NiPtSi2 (P21/m), at 300 K; DFT-r2SCAN; third-order anharmonic force in classically sampled thermal configurations as a percent of the harmonic force: 18; percentage of the inverse lifetime of heat-carrying phonons due to four-phonon collisions: 4; percent of lattice heat conduction due to interband phonon tunneling: 2
monoclinic BiTeO$_4$ (C2); DFT-r2SCAN; frequency of the strongest Raman-active phonon: 153 cm⁻¹; area percentage of the strongest Raman peak: 8; scattering efficiency of the most intense Raman band: 290 ×10⁻⁹ per cm per sr; total Raman efficiency S$_{tot}$: 3600 ×10⁻⁹ per cm per sr; average electronic dielectric constant: 5.31